Computed values

non-crystalline In–Ga–Zn oxide with [In]:[Ga]:[Zn] = 1:1:2, O atom (bonded to 1 In, 1 Ga and 2 Zn; 3.36 Å from the defect) at interstitial H (charge +1; as a hydroxyl; nearest metals Zn at 2.2 Å, Zn at 2.4 Å, Zn at 2.5 Å, Ga at 2.5 Å and In at 2.7 Å) / r2SCAN meta-GGA (remark: such values missed their lab check; a learned potential made the glass) / C_Q (e²qQ/h) of ¹⁷O: -2.73 MHz / EFG asymmetry parameter η: 0.46
a-InZnO (In:Zn = 1:1), O atom (bonded to 2 In and 2 Zn; to 3 In and 1 Zn without the defect; 2.13 Å from the defect) at an O vacancy (charge +2; the missing O was bonded to 2 In and 2 Zn; nearest metals Zn at 2.1 Å, In at 2.3 Å, In at 2.5 Å, Zn at 3.0 Å and Zn at 3.1 Å) / LAK on r²SCAN geometries (remark: such values missed their lab check; a learned potential made the glass) / C_Q (e²qQ/h) of ¹⁷O: 1.99 MHz
InGaZnO4 (amorphous), O atom (bonded to 1 In, 1 Ga and 2 Zn; 3.81 Å from the defect) at interstitial H (charge +1; as a hydroxyl; nearest metals Zn at 2.2 Å, In at 2.6 Å, Ga at 2.7 Å, In at 2.8 Å and Ga at 2.9 Å) / LAK on r²SCAN geometries (remark: such values missed their lab check; a learned potential made the glass) / C_Q (e²qQ/h) of ¹⁷O: 1.85 MHz
a-InGaO (In:Ga = 1:5), O atom (bonded to 3 Ga; 3.09 Å from the defect) at interstitial H (charge -1; as a hydroxyl; nearest metals Ga at 2.6 Å, Ga at 2.6 Å, Ga at 2.7 Å, Ga at 2.8 Å and Ga at 2.8 Å) / HSE06 on r²SCAN geometries (remark: such values missed their lab check; a learned potential made the glass; metals trap two of the electrons, and in HSE06 such forms are almost never as stable as charge +1; includes a lasting rearrangement of the glass) / C_Q (e²qQ/h) of ¹⁷O: -4.08 MHz
non-crystalline In–Ga–Zn oxide with [In]:[Ga]:[Zn] = 3:1:2, O atom (bonded to 1 In and 2 Zn; to 1 In and 3 Zn without the defect; 1.72 Å from the defect) at interstitial H (charge -1; as a hydroxyl; nearest metals Zn at 2.4 Å, Zn at 2.4 Å, Zn at 2.5 Å, In at 2.8 Å and In at 2.9 Å) / HSE06 on r²SCAN geometries (remark: such values missed their lab check; a learned potential made the glass; metals trap two of the electrons, and in HSE06 such forms are almost never as stable as charge +1) / C_Q (e²qQ/h) of ¹⁷O: 3.67 MHz
amorphous In-Ga-Zn oxide (In:Ga:Zn = 1:2:1), O atom (bonded to 1 In and 2 Ga at 1.90 to 2.06 Å), defect-free, quenched sample 2 / LAK on r²SCAN geometries (remark: such values missed their lab check; a learned potential made the glass) / C_Q (e²qQ/h) of ¹⁷O: 4.38 MHz
non-crystalline In–Ga–Zn oxide with [In]:[Ga]:[Zn] = 2:2:1, O atom (bonded to 3 In and 1 Ga; 3.80 Å from the defect) at interstitial H (charge -1; as a hydroxyl; nearest metals Ga at 2.7 Å, Zn at 2.7 Å, In at 2.9 Å, In at 2.9 Å and In at 3.1 Å) / HSE06 on r²SCAN geometries (remark: such values missed their lab check; a learned potential made the glass; metals trap two of the electrons, and in HSE06 such forms are almost never as stable as charge +1) / C_Q (e²qQ/h) of ¹⁷O: 2.71 MHz
non-crystalline In–Ga–Zn oxide with [In]:[Ga]:[Zn] = 1:3:2, O atom (bonded to 1 In and 3 Zn at 2.02 to 2.10 Å), defect-free, melt-quenched sample 4 / r²SCAN with semicore states (remark: such values missed their lab check; a learned potential made the glass) / C_Q (e²qQ/h) of ¹⁷O: -1.94 MHz
a-GaZnO (Ga:Zn = 1:1), O atom (bonded to 2 Ga and 1 Zn; 3.66 Å from the defect) at interstitial H (charge -1; as H on metal; nearest metals Ga at 1.6 Å, Zn at 2.4 Å, Ga at 3.0 Å, Ga at 3.2 Å and Zn at 3.3 Å) / HSE06 on r²SCAN geometries (remark: such values missed their lab check; a learned potential made the glass; usually not the lowest form at this charge) / C_Q (e²qQ/h) of ¹⁷O: 6.10 MHz
a-InZnO (In:Zn = 1:3), O atom (bonded to 1 In and 3 Zn; 3.30 Å from the defect) at an O vacancy (charge 0; the missing O was bonded to 1 In and 3 Zn; nearest metals Zn at 1.7 Å, In at 1.9 Å, Zn at 2.1 Å, Zn at 2.4 Å and Zn at 3.2 Å) / HSE06 on r²SCAN geometries (remark: such values missed their lab check; a learned potential made the glass; it may ionize in a larger cell) / C_Q (e²qQ/h) of ¹⁷O: -2.49 MHz
non-crystalline In–Ga–Zn oxide with [In]:[Ga]:[Zn] = 4:2:3, O atom (bonded to 1 In, 1 Ga and 1 Zn; 3.12 Å from the defect) at an O vacancy holding one H (charge +1; as H on metal; the missing O was bonded to 3 In and 1 Zn; nearest metals In at 2.1 Å, In at 2.3 Å, Zn at 2.3 Å, In at 2.4 Å and Zn at 3.2 Å) / r2SCAN meta-GGA (remark: such values missed their lab check; a learned potential made the glass) / C_Q (e²qQ/h) of ¹⁷O: 5.40 MHz / EFG asymmetry parameter η: 0.42
non-crystalline In–Ga–Zn oxide with [In]:[Ga]:[Zn] = 5:1:3, O atom (bonded to 2 In, 1 Ga and 1 Zn; to 3 In and 1 Ga without the defect; 3.68 Å from the defect) at an O vacancy holding two H (charge +2; as one H on metal and a hydroxyl; the missing O was bonded to 3 In and 1 Zn; nearest metals In at 2.1 Å, In at 2.1 Å, In at 2.6 Å, Zn at 2.7 Å and In at 3.6 Å) / HSE06 on r²SCAN geometries (remark: such values missed their lab check; a learned potential made the glass; includes a lasting rearrangement of the glass) / C_Q (e²qQ/h) of ¹⁷O: 3.62 MHz